Calculated properties

Pca2_1 Hf0.5Zr0.5O2:(La,Y) with 6.25% La and 6.25% Y on the cation sublattice and 3.12% charge-compensating V_O on the O sublattice, unstressed, disorder represented by a single Hf14Zr14La2Y2O62 quasirandom cell by r²SCAN+rVV10 → effective coordination number of La 7.0